When the reaction SiF2CH3* → SiFCH3* + F* on Ru(0001) is calculated with rev-vdW-DF2, the transition-state Si–F bond length for the bond being broken is 2.47 angstrom, the abs(ν_imag) at the TS, rigid slab is 173 cm^-1, the net Bader charge of the adsorbate at the transition state is -0.25 e and the ZPE correction to E_a,fwd is -0.04 eV.
When the surface reaction Al(N(CH3)2)(CH3)(ads) → Al(CH3)(ads) + N(CH3)2(ads) on the Al termination of Al3Ta(110) is calculated with RPBE//rev-vdW-DF2, the activation energy (E_a) relative to the adsorbed reactant state is 0.88 eV.
We ran HSE06 + Boltzmann transport with a constant mean free path on Mo2OsB2 (space group Pnnm) (r2SCAN structure, axes c < a < b) (remark: the same calculation in r2SCAN missed its lab check) and found that its ordinary low-field Hall coefficient R_H for B ∥ a at 295 K (negative for electrons) is -2.75 ×10⁻¹⁰ m³/C, its low-field Hall coefficient R_0 for H ∥ b at T = 295 K is -0.239 ×10⁻¹⁰ m³/C, its ordinary Hall resistivity per unit field ρ_H/B at 295 K for weak B along c (negative for electron-like conduction) is -0.444 ×10⁻¹⁰ m³/C and its ordinary Hall coefficient R_0 in the weak-field limit at 295 K, averaged over directions (negative for electron-like carriers) is -1.14 ×10⁻¹⁰ m³/C.
We ran DFT (r2SCAN) on an O atom (bonded to 3 Ga; 3.78 Å from the defect) at an O vacancy holding one H (charge +1; as H on metal; the missing O was bonded to 3 Ga; nearest metals Ga at 1.8 Å, Ga at 2.0 Å, Ga at 2.0 Å, Zn at 3.2 Å and Ga at 3.4 Å) in amorphous Ga-Zn oxide (Ga:Zn = 5:1) (remark: such values missed their lab check; a learned potential made the glass; includes a lasting rearrangement of the glass) and found that its ¹⁷O quadrupolar coupling constant C_Q is 5.46 MHz and its electric-field-gradient (EFG) asymmetry η is 0.70.
We ran B2GP-PLYP-D3(BJ)//ωB97X-D3(BJ) on dissociative electron attachment to gas-phase MnH(CO)4 yielding H⁻ and Mn(CO)4 (remark: not checked against measurements; a ground state's spin is unsure; spin-contaminated) and found that its thermodynamic threshold (T = 0 K) is 2.51 eV.
When one He atom in hydrogenated amorphous carbon (a-C:H, 36 at.% H, C96H54 cell) (at one cell's lowest site, centred 2.65 Å from the nearest atom of the undisturbed glass, closest contact He to H 2.65 Å, at rest) is calculated with r2SCAN+rVV10 (remark: the glass is a bond-switching model), the net atomic charge on He (Bader) is -0.01 e, the largest shift in position of a host atom is 0.00 angstrom and the strain energy E_strain of the host glass is 0.00 eV.
We ran LC-ωPBE-D3(BJ)/SMD//B3LYP-D4 with no outer waters on the aqueous conversion of [Ni(H3SiO4)(OH)(H2O)4] (octahedral, triplet, ligand bound by 1 O, protonated at O ×3) to [Ni(H3SiO4)(OH)(H2O)3] (square pyramidal, triplet, ligand bound by 1 O, protonated at O ×3) (balanced by liquid water; ligand, in any protonation state: silicate) (remark: not checked against measurements) and found that its standard ΔG at 25 °C is 14.4 kJ/mol.
We ran DFT-PBEsol on vacancy-mediated Ge diffusion on the Ti sublattice in hcp titanium (path: the lowest for long-range travel within one plane) (remark: a rival form or path lies close; this method missed its lab check) and found that its pressure derivative of the migration barrier, dE_m/dP is 2.8 Å³, its rate of change of the diffusion barrier with equibiaxial tensile strain in the (001) plane is -78 meV/%, its lower limit over orientations of the slope of hopping barrier versus tensile strain, uniaxial loading along [100] is -63 meV/% and its maximum strain derivative of the migration barrier over orientations, uniaxial stress along [100] (tensile strain positive) is 58 meV/%.
We ran DFT (r2SCAN) on a complex of the F self-interstitial and a missing Ca atom in cubic calcium fluoride (charge -1) (remark: such values missed their lab check, which had only other elements) and found that its ΔE_B(F 1s) w.r.t. perfect bulk (initial-state approx., 1 atom, 0.0 Å from defect center) is 4.09 eV, its ΔE_B(F 1s) w.r.t. perfect bulk (initial-state approx., 1 atom, 1.4 Å from defect center) is 4.66 eV, its average change in fluorine 1s binding energy from its perfect-crystal value for 3 atoms 2.6 Å from the defect center (initial-state approximation) is -1.02 eV, its average change in fluorine 1s binding energy from its perfect-crystal value for 3 atoms 2.7 Å from the defect center (initial-state approximation) is -1.20 eV, its ΔE_B(F 1s) w.r.t. perfect bulk (initial-state approx., 1 atom, 2.9 Å from defect center) is -1.16 eV and its ΔE_B(Ca 2p) w.r.t. perfect bulk (initial-state approx., 1 atom, 3.6 Å from defect center) is -0.38 eV.
When La3Sn7 (space group Cmmm, No. 65) (r2SCAN structure, axes a < c < b) is calculated with PBEsol + Boltzmann transport with a constant mean free path (remark: the same calculation in r2SCAN missed its lab check), the ordinary low-field Hall coefficient R_H for B ∥ a at 295 K (negative for electrons) is 2.51 ×10⁻¹⁰ m³/C, the low-field Hall coefficient R_0 for H ∥ b at T = 295 K is -7.01 ×10⁻¹⁰ m³/C, the ordinary Hall resistivity per unit field ρ_H/B at 295 K for weak B along c (negative for electron-like conduction) is 10.2 ×10⁻¹⁰ m³/C and the ordinary Hall coefficient R_0 in the weak-field limit at 295 K, averaged over directions (negative for electron-like carriers) is 1.89 ×10⁻¹⁰ m³/C.
We ran rev-vdW-DF2 on Mo/N-terminated β-Mo2N(001) with adsorbed MoO2NBr and found that its total net Bader charge summed over the adsorbate atoms is -1.92 e, its change in work function due to adsorption of one adsorbate per 1.08 nm² is 0.79 eV and its ω_max of the adsorbate (harmonic) is 751 cm^-1.
When the reaction Hf(acac)2* + Cl* + Hacac(g) → Hf(acac)3* + HCl(g) at a top Hf atom (originally bonded to 4 O and 3 Cl) on m-HfO2(-111) chlorinated to 9.2 Cl per nm² (1.31 nm² cell) is calculated with ωB97M-V//r2SCAN+rVV10 (remark: not checked against measurements; a state may be metastable; crowded by its periodic images; includes the strain of a crowded layer; may include a rearrangement of the surface), the energy of reaction for ligand uptake is 0.15 eV.
When gaseous SnF3I⁺ (doublet, cation of: trifluoroiodotin) is calculated with ωB97X-D3(BJ), the Sn partial atomic charge (Hirshfeld) is 0.96 e, the Hirshfeld (stockholder) charge of each F atom is -0.20 e, the I partial atomic charge (Hirshfeld) is 0.63 e, the Hirshfeld spin population ρ_spin(Sn) is 0.03, the spin population (Hirshfeld) of each fluorine atom is 0.01 and the Hirshfeld spin population ρ_spin(I) is 0.97.
When the aqueous cleavage of the Ge-Si bond of GeH(SiH3)(OH)-SiH3 (a cluster model of SiGe) by HF2⁻ (3 further explicit waters, etchant at 1 mol/L, direct path with no adduct) is calculated with ωB97M-V/C-PCM//B3LYP-D4 (remark: this method missed its lab check), the Gibbs free energy of the reactant complex relative to the separated reactants at 25 °C is 21.3 kJ/mol, the G(TS) − G(separated reactants) at 25 °C for forming Ge-F, breaking Ge-Si and transferring H is 142.5 kJ/mol and the ΔG(separated reactants → product complex) at 25 °C is -12.9 kJ/mol.
When an unsupported (112) thin film of I41/amd anatase TiO2 with a thickness of 6 metal-atom layers (with 1 × (3 O replaced by 2 N) on each face per 29 Å² cell) is calculated with r2SCAN+rVV10 (remark: not checked against measurements; the k-mesh can miss a band edge), the ionisation energy I (mean of top and bottom faces) is 6.83 eV, the electron affinity averaged over both surfaces is 4.20 eV and the theoretical band gap (counting any surface states) is 2.63 eV.
We ran scalar-relativistic MP2 on a neutral Si atom interacting with a neutral In atom in vacuum (lowest electronic state found, relative to the separate atoms) (remark: not checked against measurements) and found that its interatomic potential at 1.2 Å is 45.26 eV, its interatomic potential at 1.3 Å is 29.97 eV, its interatomic potential at 1.4 Å is 19.87 eV, its interatomic potential at 1.5 Å is 13.12 eV, its interatomic potential at 1.6 Å is 8.144 eV and its interatomic potential at 1.8 Å is 2.492 eV.